{"compound": "intermetallic In5Sn", "space_group": "Cmmm, No. 65", "method": "HSE", "wavenumber of the lowest-lying optical phonon at the Brillouin zone centre (negative if imaginary) [1/cm]": 21.42}
{"compound": "BeLiVO4 (beryllium lithium vanadium oxide)", "space_group": "I-4, No. 82", "system": "+2.25% biaxial strain parallel to (100)", "method": "GGA-PBEsol", "wavenumber of the lowest-lying optical phonon at the Brillouin zone centre (negative if imaginary) [1/cm]": 211.1, "mean electronic dielectric constant ε∞": 3.495, "long-wavelength index of refraction (isotropic average)": 1.870}
{"compound": "magnesium pyrovanadate", "space_group": "C2/m, No. 12", "method": "PET-MAD-S 1.6 (machine-learned potential)", "wavenumber of the lowest-lying optical phonon at the Brillouin zone centre (negative if imaginary) [1/cm]": 97.62}
{"compound": "SrAg2GaGe (strontium silver gallium germanide)", "space_group": "I4mm, No. 107", "method": "r²SCAN", "wavenumber of the lowest-lying optical phonon at the Brillouin zone centre (negative if imaginary) [1/cm]": 51.61}
{"compound": "AuRhSe2 (gold rhodium selenide)", "space_group": "R-3m, No. 166", "method": "GGA-PBEsol", "wavenumber of the lowest-lying optical phonon at the Brillouin zone centre (negative if imaginary) [1/cm]": 64.79}
{"compound": "intermetallic Zn5Pb", "space_group": "R32, No. 155", "method": "GGA-PBEsol", "wavenumber of the lowest-lying optical phonon at the Brillouin zone centre (negative if imaginary) [1/cm]": 22.67}
{"compound": "BeLi2SiTe4", "space_group": "I-4, No. 82", "method": "HISS", "wavenumber of the lowest-lying optical phonon at the Brillouin zone centre (negative if imaginary) [1/cm]": 57.36}
{"compound": "ordered Pb2CdS1.5Se1.5", "space_group": "C2/m, No. 12", "method": "PET-OMat-S (machine-learned potential)", "wavenumber of the lowest-lying optical phonon at the Brillouin zone centre (negative if imaginary) [1/cm]": -47.72}